{"formula": "Ga7P2As3Sb2", "sg": "P1", "case": "Cd substituting for Ga (site 7 of 7), 1 in 14", "xc": "PBEsol+D3(BJ)", "remark": "doubtful", "net magnetic moment of the simulation cell (spin only) [μB]": 0.158, "largest local spin magnetic moment μ_spin [μB]": 0.024}
{"formula": "Y2CuSe", "sg": "Cmcm", "case": "(100) surface, 3.9 Å film", "xc": "vdW-DF3-opt1", "average DOS within approximately ±0.2 eV of the Fermi level [states/eV per atom]": 1.146}
{"formula": "Nb1 Si6 W2", "sg": "I4/mmm", "xc": "PET-OMat-S (machine-learned potential)", "min. optical phonon freq. at Γ (imag. as negative) [1/cm]": 107.0}
{"formula": "Ga1 Ru1 Y1", "sg": "P-6m2", "case": "neutral vacancy on the Ru sublattice, calculated in a cell of 36 atoms", "xc": "HISS", "average DOS within approximately ±0.4 eV of the Fermi level [states/eV per atom]": 0.509}